Calculated properties

Q: What does PBE+D3(BJ) give for ordered Sb2S0.5SeTe1.5 (space group Cm) (+2% (001) biaxial strain)?
A: The distance from Se to its farthest first-shell neighbor is 3.013 Å and the perpendicular strain ε⊥ along the (001) normal is -1.522 %.

Q: What does MS2 give for TiHfCN (space group P4/mmm) (+2% biaxial strain in the (001) plane, other dimensions held)?
A: The density of states within about 0.2 eV of the Fermi energy is 0.280 states/eV per atom, the avg. Fermi velocity vF is 7.029 10⁵ m/s, the strain energy per atom is 18.10 meV atom⁻¹ and the mean biaxial stress (tension positive) is 12.98 GPa.

Task: estimate the DFT (PBE) result for Be2YNbSi2 (space group P-3m1) (under biaxial strain of +2% in the (0001) plane, other dimensions fixed).
Answer: density of states within about 0.2 eV of the Fermi energy 0.220 states/eV per atom

Task: estimate the DFT (PBEsol) result for Ru3Co (space group Imm2) (-1.5% uniaxial strain along [010]).
Answer: magnetic moment 0.17 μB per atom

Q: What does r2SCAN meta-GGA give for ordered Ta0.25Nb0.75N (space group R-3m) (4.5 GPa)?
A: The V/N is 10.6 A^3/atom.

Task: estimate the DFT (PBE) result for TiNb2N3 (space group I4/mmm) (-1% uniaxial strain along [110]).
Answer: density of states within about 0.2 eV of the Fermi energy 0.467 states/eV per atom, strain energy per atom 2.217 meV atom⁻¹ and σ_uniaxial (tensile > 0) -6.583 GPa

Task: estimate the LAK result for TiWC2 (space group Pmm2).
Answer: density of states within about 0.2 eV of the Fermi energy 0.665 states/eV per atom and avg. Fermi velocity vF 2.849 10⁵ m/s

Task: estimate the DFT (PBEsol) result for HfCoSi (space group F-43m).
Answer: theoretical density 9.431 g/cm^3, ⟨dNN⟩ 2.476 Å, cell parameter a 5.718 Å and average distance from the Co site to its 8 nearest neighbors 2.476 Å

Q: What does revPBE give for PbGeSSe (space group Pmc21) (remark: doubtful)?
A: The effective mass of electrons is 0.23 m₀.

Task: estimate the DFT (PBE) result for MoPt2-type CrNi2 (space group Immm).
Answer: V/N 10.8 A^3/atom

Task: estimate the PET-OMat-S (machine-learned potential) result for ordered W0.75Mo0.25O3 (space group Pmm2) (-4.5% (001) biaxial strain).
Answer: V/N 13.9 A^3/atom

Q: What does DFT (PBE) give for NaLi2F3 (space group Immm) (at 3 GPa)?
A: The V/N is 9.7 A^3/atom.

Q: What does DFT (PBE) give for CdZnO2 (space group R3m) (-1% biaxial strain in the (0001) plane)?
A: The V/N is 14.4 A^3/atom.

Q: What does PW91 give for Pt (space group Fm-3m)?
A: The density of states within about 0.2 eV of the Fermi energy is 1.909 states/eV per atom, the avg. Fermi velocity vF is 4.060 10⁵ m/s, the arithmetic mean of the Voigt and Reuss shear moduli is 53.28 GPa, the aggregate Young's modulus Y (VRH) is 149.1 GPa, the elastic modulus C11 is 303.6 GPa and the elastic modulus C12 is 217.5 GPa.
When Pt (Fm-3m) is measured, the shear modulus is 61 GPa (polycrystal, 291 K, pure, cast), the Young's modulus is 170 GPa (fcc), the C11 is 347 GPa (cubic, single crystal, 298 K) and the C12 is 250.7 GPa (cubic, single crystal).

Task: estimate the DFT-LDA result for Sc2InN3 (space group C2/m).
Answer: calculated minimum direct band gap 0.958 eV

Task: estimate the DFT (PBE) result for NiFe (space group R-3m) (-1.6% (0001) biaxial strain) (remark: doubtful).
Answer: strain energy per atom 6.895 meV atom⁻¹